DFT results

We ran hybrid DFT (HSE06) on Pb on Si's site in alpha-quartz SiO2 (space group P3221) (charge -1, spin 1/2, about C1 symmetry, nucleus: Pb with 4 O at 2.10 to 2.18 Å, part of the defect and with the most spin) (remark: the isotropic part lacks core polarization) and found that its ²⁰⁷Pb isotropic hyperfine constant A_iso is 32932 MHz and its b for ²⁰⁷Pb (A∥ = a + 2b) is 70.8 MHz.